ωB97M-V//r²SCAN+rVV10 run on a-SiO₂ with an OH site density of 4.1 sites/nm², reaction Ru(dmbd)(CO)3 → Ru(dmbd)(CO)2* + CO (Ru(dmbd)(CO)3 = tricarbonyl(2,3-dimethylbutadiene)ruthenium) at a full inhibitor layer of butylphosphonic acid (bound by BuPO3H2 + OH* → PC4H10O3* + H2O; 3.4 per nm²), 1.45 nm² periodic slab model (remark: not checked against measurements; from a constrained structure, not a true saddle; one patch of a glass that a learned potential made; the slab has a lower form) finished: saddle-point energy relative to the isolated reactants = 4.34 eV, activation energy Ea referenced to the adsorbed state = 5.17 eV
rev-vdW-DF2//r²SCAN+rVV10 run on a-Al₂O₃ with an OH site density of 7.2 sites/nm², reaction O-H* + MoO2Cl2 → O-MoO2Cl* + HCl at a full inhibitor layer of benzotriazole (bound by benzotriazole + OH* → C6H4N3* + H2O; 3.6 per nm²), 1.11 nm² periodic slab model (remark: not checked against measurements; one patch of a glass that a learned potential made; the slab has a lower form) finished: saddle-point energy relative to the isolated reactants = 1.15 eV, activation energy Ea referenced to the adsorbed state = 1.57 eV, ΔE_rxn (separated reactants → adsorbed products) = 0.66 eV, reaction energy from the separated reactants to the separated products = 1.12 eV